Computed values

According to HSE06, hexagonal La3ZnAlS7 in P63 has a computed largest Eg near the Fermi energy of 3.305 eV and a computed HOMO-LUMO energy gap ΔEHL of 3.305 eV.
According to DD-PBE0, tetragonal Mg2CdZnO4 in P-4m2 has a computed largest Eg near the Fermi energy of 3.800 eV and a computed HOMO-LUMO energy gap ΔEHL of 3.800 eV.